Calculated properties

Compound  Space group  System  Method  Remark  Principal component of A(¹⁷O) with the smallest absolute value [MHz]  ¹⁷O principal hyperfine coupling constant (middle by magnitude) [MHz]  Largest-magnitude principal value of the ¹⁷O hyperfine tensor [MHz]  Core spin-polarisation contribution to A_iso(¹⁷O) [MHz]
alpha-quartz SiO2  P3221  N on O's site next to interstitial Cu, charge -1, spin 1/2, about C1 symmetry, nucleus: O with 2 Si at 1.61 to 1.62 Å, 3.11 Å from the atom with the most spin  HSE06  this charge is never the stable one  -7.06  -7.12  -10.0  0.46
ferroelectric orthorhombic HfO2  -  O interstitial, charge -1, spin 1/2, about C1 symmetry, nucleus: O with 1 O at 2.00 Å and 4 Hf at 2.07 to 2.88 Å, part of the defect and with the most spin  HSE06  this charge is never the stable one; the electron may be partly the host's own  26.0  27.2  -246  78.4